Simulation summary

| Crystal | Case | Method | Remark | Nuclear quadrupole coupling constant C_Q of ¹⁷O [MHz] |
|---|---|---|---|---|
| InGaZnO4 in the amorphous state | O atom (bonded to 1 In, 1 Ga and 2 Zn; 3.05 Å from the defect) at an O vacancy holding two H (charge +2; as one H on metal and a hydroxyl; the missing O was bonded to 3 In; nearest metals In at 2.0 Å, In at 2.1 Å, In at 2.3 Å, Zn at 3.1 Å and In at 3.2 Å) | HSE06 on r²SCAN geometries | such values missed their lab check; a learned potential made the glass | -1.58 |